K2TeO3 (P-3), interstitial H, in the growth that favours it most by r²SCAN with HSE06 band edges → formation energy (E_F = E_g/2) 1.01 eV
Co2ZrAl intermetallic (Fm-3m, No. 225), (111) face, a half-occupied layer of Co termination above Al and, on the other side, a half-occupied layer of Co termination above Zr by r2SCAN → mean surface energy γ 2.59 J/m², average tensile surface stress (τ_11 + τ_22)/2 2.2 N/m
Be2PN3 (Cmc21), (100) surface, ending in Be over N, from the bulk band edges by r2SCAN → electron affinity χ 1.13 eV
AuCu3-type Sn3Yb(100), 2 Sn termination above YbSn by r2SCAN → work function 4.36 eV
InBa2SbSe5 (Cmc21, No. 36), Sb_In defect by r²SCAN+rVV10 with HSE06 band edges (remark: further charges may be stable; By its imaginary polar vibration the perfect crystal would distort at 0 K, and these numbers are for the undistorted form) → PL band width W(300 K) for electron capture by the +1 state 0.34 eV
titanium rhodium iridium arsenide Ti2RhIrAs2 (Pm, No. 6), Ge_As defect, 1b (0.62, 0.5, 0.38) by HSE06 → acceptor ionization energy (−1/0) 0.02 eV, (−1/0) level's depth below the conduction band minimum 1.71 eV
Mg2GaSbN4 (Pmn21), Mg vacancy by r²SCAN with HSE06 band edges (remark: further charges may be stable) → (−2/−1) level relative to the valence band maximum 1.92 eV, (−2/−1) level's depth below the conduction band minimum 0.72 eV
corundum (aluminium oxide), Rh_Al defect by DD-RSH-CAM (remark: further charges may be stable) → (−4/−2) level relative to the valence band maximum 9.43 eV, (−4/−2) level's depth below the conduction band minimum 0.62 eV
h-barium titanium oxide(10-10), 2 O termination above Ba2Ti2O2 by r2SCAN → surface energy 1.26 J/m²
cadmium beryllium selenide Cd3BeSe4 (P-43m, No. 215), Li_Cd defect by r²SCAN+rVV10 with HSE06 band edges (remark: further charges may be stable) → acceptor ionization energy (−1/0) 0.32 eV, (−1/0) level's depth below the conduction band minimum 1.80 eV
calcium lanthanum rhodium nitride CaLaRh2N2 (P-4m2, No. 115), (100) face, a half-occupied layer of CaLaN termination above Rh2N by r2SCAN → out-of-plane displacement of outer calcium atoms (positive away from the slab centre) -0.31 Å, out-of-plane displacement of outer lanthanum atoms (positive away from the slab centre) -0.14 Å, out-of-plane displacement of outer nitrogen atoms (positive away from the slab centre) 0.06 Å
Ba4InIr3O12 (C2/m), (20-1) surface, ending in half a plane of In over Ba by r2SCAN → out-of-plane displacement of outer indium atoms (positive away from the slab centre) 0.14 Å
Mo3SeTe3 (R-3, No. 148), substitutionally disordered alloy by r2SCAN → average nearest-neighbor distance d(Mo–Se) 2.62 Å, average nearest-neighbor distance d(Mo–Te) 2.79 Å
PbFCl-type yttrium sulfofluoride(100), YSF termination above YSF by r2SCAN → out-of-plane displacement of outer yttrium atoms (positive away from the slab centre) -0.08 Å, out-of-plane displacement of outer sulfur atoms (positive away from the slab centre) 0.07 Å, out-of-plane displacement of outer fluorine atoms (positive away from the slab centre) 0.90 Å
HgGeSe(001) (P21/m, No. 11), a half-occupied layer of Hg termination above Hg and, on the other side, a half-occupied layer of Hg termination above GeSe by r²SCAN+rVV10 → mean surface energy γ 0.42 J/m², average tensile surface stress (τ_11 + τ_22)/2 0.5 N/m
barium platinum nitride Ba4PtN (C2/m, No. 12) by r²SCAN+rVV10 → E_exf per unit area 40.0 meV/Å^2, E_exfoliation 212 meV per atom, N(E_F) of the monolayer 0.84 per eV per atom, monolayer work function 2.84 eV, vertical distance between the top and bottom atoms of a layer 3.19 Å